- trigonal PtSr₃ (space group P312): hybrid DFT (HSE06) DOS within ~0.4 eV of E_F 0.514 states/eV per atom
- SrHfIr2Al (space group I-4m2), Zr substituting for Hf, 1 in 5: hybrid DFT (HSE06) DOS within ~0.4 eV of E_F 0.418 states/eV per atom